Computed values

rev-vdW-DF2 + harmonic transition-state theory predicts that inward diffusion of N at the stepped Rh(211) surface (the most weakly bound atom of an adsorbed layer of 9.9 N atoms/nm² (7 per cell), with the others left on the surface, from its most stable site up to 2.15 Å deep to that 2.15 to 4.3 Å deep) (remark: not checked against measurements; a whole plane shifted sideways, so it may depend on the slab's size) has a log10 of the rate constant in s⁻¹ (200 °C) of -2.9, a log10 of the rate constant in s⁻¹ (300 °C) of -0.1 and a log10 of the rate constant in s⁻¹ (400 °C) of 1.8.

rev-vdW-DF2 gives BH$_{3}$* → BH$_{2}$* + H* on Ir(211) already carrying 14.6 × 10¹⁴ F adatoms/cm² (simulation cell of 1.09 nm² in the surface plane) (remark: the layer has a lower arrangement that the search missed; the barrier may be far too high, as the path may not begin at the reactant's lowest pose; the saddle has no imaginary mode on a rigid slab; the layer rearranges into a higher form than its reference, and a lower one may exist; the saddle is mainly another motion than the bond's breaking) a B-H distance in the transition state (breaking bond) of 1.39 Å, a net Bader charge on the adsorbate in the transition state of 0.39 e and a zero-point correction to the forward barrier of -0.02 eV.